Computed values

With HSE06, we obtain for HfSc22EuTe12S24 in Pmm2, no. 25 a theoretical electronic band gap of 1.04 eV.

With HSE06+D3, we obtain for Al6Cd4Te13 in I-43m, no. 217 a theoretical smallest valence-to-conduction band separation at the same k-point of 1.40 eV, a bandgap calculated with spin–orbit coupling (SOC) of 1.36 eV, a mass per unit volume of 4.55 g/cm^3 and a formation energy ΔEcp relative to the most competing phases of 219 meV per atom.

Calculations on Ti7K4O14 in P21, no. 4 with r2SCAN (remark: the magnetic order is undecided) yield a maximum local magnetic moment of 0.50 Bohr magnetons, a μ_0M_s of 0.00 T and a ferromagnetic stabilization energy relative to the lowest competing magnetic order of 0.0 meV per magnetic atom.

Calculations on VTc2As in Fm-3m with r2SCAN+rVV10 yield a mass per unit volume of 9.88 g/cm^3, a formation energy ΔEcp relative to the most competing phases of 85 meV per atom, a cohesive energy per atom of 5.61 eV atom⁻¹ and an electronic density of states at the Fermi level N(EF) of 0.33 per eV per atom.

With r2SCAN, we obtain for Pd5Te6 in P-31m, no. 162 a shear modulus μ of 21 GPa and a Young's modulus of 59 GPa.

Calculations on Be8Ge8P15N in P1, no. 1 with r2SCAN yield a shear modulus μ of 73 GPa and a Young's modulus of 174 GPa.

Calculations on the (0001) surface of Nb2PSe2 in P63/mmc with r2SCAN yield a surface formation energy of 0.06 J/m2.

With r2SCAN, we obtain for MgGd2SiO6 in P21/c, no. 14 a theoretical electronic band gap of 4.74 eV.

With r2SCAN+U, we obtain for MnMgCaO4 in Pmc21, no. 26 an atomic volume of 10.2 Å³/atom.

With HSEsol, we obtain for Cs16Ag7Bi8GaCl48 in Fm-3m a bandgap calculated with spin–orbit coupling (SOC) of 1.78 eV, a mass per unit volume of 4.25 g/cm^3 and a formation energy ΔEcp relative to the most competing phases of 21 meV per atom.

With r2SCAN+rVV10, we obtain for Sr9Sb2Te6 in P-4m2, no. 115 a bulk modulus B of 35 GPa.

With QSGW with the vertex, we obtain for chalcopyrite SnBeAs2 a quasiparticle band gap from QSGW including vertex corrections of 1.58 eV and an Eg^dir (QSGW + vertex) of 1.85 eV.

Calculations on Hf9ZrInGa3C6Sb in P3m1 with r2SCAN yield a formation energy ΔEcp relative to the most competing phases of 60 meV per atom, a cohesive energy per atom of 6.66 eV atom⁻¹ and an electronic density of states at the Fermi level N(EF) of 0.27 per eV per atom.

Calculations on FeLiO2 in P63mc, no. 186 with HSE06 yield an enthalpy of formation of -1.88 eV atom⁻¹. Measurements on FeLiO2 (cubic, Fm-3m) find a formation enthalpy of -769 kJ/mol (298 K).

With DD-r2SCANH with spin-orbit coupling, we obtain for SnAl2CdAs4 in I-4, no. 82 a theoretical electronic band gap of 1.15 eV.

Calculations on V3CoMg4P16O48 in P-1, no. 2 with r2SCAN+U yield an atomic volume of 12.0 Å³/atom.

Calculations on Ni3Cd4O10 in P21/c, no. 14 with r2SCAN yield an atomic volume of 11.0 Å³/atom.

With r2SCANh, we obtain for BeLa7Ca16Sb8O48 in P1, no. 1 an atomic volume of 13.8 Å³/atom.

With r2SCAN, we obtain for SrB2O2S2 in Pbcn, no. 60 a bulk modulus B of 30 GPa.

With r2SCAN, we obtain for Ca2As2O7 in Pnma, no. 62 a magnetic moment of 0.00 μB per atom.

With r2SCAN, we obtain for Sc26CsC20 in Fm-3m, no. 225 an enthalpy of formation of -0.45 eV atom⁻¹.

Calculations on the (110) surface of Sc2TiN3 in I4/mmm with r2SCAN yield a surface formation energy of 1.32 J/m2.

Calculations on TaPaBaO6 in Pna21, no. 33 with r2SCAN yield an atomic volume of 15.6 Å³/atom.

With r2SCAN, we obtain for Ta7PbO19 in C2, no. 5 a bulk modulus B of 191 GPa.